DFT results

We ran PET-OMat-S (machine-learned potential) on MnBPb in P2_1/m and found that its formation energy is 0.3 eV per atom.

When Pb4BaTe5 in Immm is calculated with PET-MAD-S 1.6 (machine-learned potential), the formation energy is -0.8 eV per atom.